r²SCAN+rVV10 predicts that CsAuS (space group Cmcm, no. 63) has a heat of formation of -0.89 eV/atom.

r2SCAN meta-GGA gives Sc3AgC (space group I4/mcm, no. 140) a density of states at the Fermi energy of 0.96 per eV per atom.

r²SCAN+U predicts that Co5RhO8 (space group R-3m, no. 166) has an electron effective mass m* of 1.00 m₀.

r2SCAN meta-GGA gives Ca6PtO8 (space group Fm-3m, no. 225) an electric field gradient V_zz at Ca of 2.97 ×10²¹ V/m², a η_Q(Ca) of 0.52, a magnitude of C_Q(Ca) of 2.93 MHz, a highest-frequency Ca NQR line of 0.611 MHz and an electric field gradient V_zz at Pt of 0.00 ×10²¹ V/m².

r²SCAN+rVV10 gives RbScAu2Sb2 (space group P-3m1, no. 164) an average Rb Bader charge of 0.75 e, an average Sc Bader charge of 1.68 e, an average Au Bader charge of -0.98 e and an average Sb Bader charge of -0.23 e.

r2SCAN meta-GGA gives Y5Pb3 (space group P63/mcm) a 4d-projected local density of states at the Fermi level per eV per yttrium atom of 0.71, a 6s-projected local density of states at the Fermi level per eV per lead atom of 0.005 and a 6p-projected local density of states at the Fermi level per eV per lead atom of 0.066.

r2SCAN meta-GGA gives Li2Al2Si4O11(OH)2·H2O (space group P1) an elastic constant C11 of 116 GPa, an elastic constant C12 of 12.7 GPa, an elastic constant C13 of 24.0 GPa, an elastic constant C22 of 120 GPa, an elastic constant C23 of 30.5 GPa and an elastic constant C33 of 97.7 GPa.

r2SCAN meta-GGA predicts that MgAlB4 (space group Pbam) has an ω_p of 5.14 eV, a v_F,rms of 10.7 ×10⁵ m/s, a ρ_0λ product of 20.4 ×10⁻¹⁶ Ω m², a minimum plasma frequency of 3.16 eV, a largest principal plasma frequency of 7.57 eV and a resistivity–mean free path product along the best axis of 9.65 ×10⁻¹⁶ Ω m².